Within PBEsol+SOC, In₂Se (P3̄m1, trigonal) is found to have a density of states within about 0.2 eV of the Fermi energy of 0.308 states/eV per atom and an average Fermi velocity of 8.367 10⁵ m/s.
Within HSE06, V₂PdN (P6₃/mmc, hexagonal) (fixed Ti₂PdN cell) is found to have a density of states within about 0.2 eV of the Fermi energy of 0.519 states/eV per atom.
TiCu3 (Pmmn) (-3% uniaxial strain along [010]) was studied in AM05, where its density of states within about 0.2 eV of the Fermi energy equals 0.680 states/eV per atom.
Cs₂AuPbF₆ (Fm3̄m, cubic) was studied in TM, where its density of states within about 0.2 eV of the Fermi energy equals 0.175 states/eV per atom.
Within PBEsol, Sr₄As₂N (I4/mmm, tetragonal) (fixed Sr₄Au₂N cell) is found to have a density of states within about 0.2 eV of the Fermi energy of 0.730 states/eV per atom.
Within r2SCAN, SrZn₄Si₃ (P4/mmm, tetragonal) (fixed CaZn₄Si₃ cell) is found to have a density of states within about 0.2 eV of the Fermi energy of 0.186 states/eV per atom.
Sb3Se2 (R-3m) was studied in r2SCAN+SOC, where its density of states within about 0.2 eV of the Fermi energy equals 0.595 states/eV per atom.
AlSb (P6₃/mmc, hexagonal) (+2% equibiaxial strain in (0001)) was studied in LDA, where its density of states within about 0.2 eV of the Fermi energy equals 0.375 states/eV per atom, its average Fermi velocity equals 8.380 10⁵ m/s and its average in-plane stress (σxx + σyy)/2 (tensile > 0) equals 1.350 GPa.
Within HSE06, FeRhCoSi (F4̄3m, cubic) (+1% axial strain in the [001] direction) is found to have a density of states within about 0.2 eV of the Fermi energy of 0.125 states/eV per atom, a spin polarization near the Fermi level of 93.50 %, a maximum local spin moment of 3.553 μ_B, a strain energy per atom of 0.572 meV/atom and a uniaxial stress (tension positive) of 1.651 GPa.
Ag₂B (Pnnm, orthorhombic) (fixed Pt₂B cell) was studied in r2SCAN, where its density of states within about 0.2 eV of the Fermi energy equals 0.453 states/eV per atom, its orientationally averaged unscreened plasma frequency equals 7.230 eV and its ρ × λ (directional average) equals 7.715 10⁻¹⁶ Ω m².
Ba₃AlO (Pm3̄m, cubic) (fixed Ca₃AlO cell) was studied in r2SCAN, where its density of states within about 0.2 eV of the Fermi energy equals 0.699 states/eV per atom, its orientationally averaged unscreened plasma frequency equals 4.793 eV and its ρ × λ (directional average) equals 12.16 10⁻¹⁶ Ω m².
TaNb2W3C3 (P3m1) was studied in r2SCAN, where its density of states within about 0.2 eV of the Fermi energy equals 0.338 states/eV per atom.